Computed values

formula; symmetry; method; magnetization M [Bohr magnetons per atom]
Ti2VTe6; C2/m; r2SCAN+rVV10; 0.0
monoclinic Y6RuSe5; C2/m; DFT-r2SCAN; 0.0
orthorhombic MnRh5Pt6; Immm; DFT-r2SCAN; 0.0
Ni3Cu; Cmmm; DFT-r2SCAN; 0.5
tetragonal YbMo2Al4; I4/mmm; DFT-r2SCAN; 0.0
monoclinic Mn2SnF6; C2/m; r2SCAN+U; 0.0
monoclinic Zr8FeGa2; C2/m; DFT-r2SCAN; 0.0
orthorhombic Ti12Al3Sn; Pmmm; DFT-r2SCAN; 0.8
tetragonal Sr2LaMn2O7; I4mm; r2SCAN+U; 0.6
tetragonal CeEuO2Br2; P4mm; r2SCAN+rVV10; 0.0
tetragonal Ta2VMo; P4/mmm; DFT-r2SCAN; 0.0
cubic MnSc2S4; Fd-3m; DFT-r2SCAN; 0.0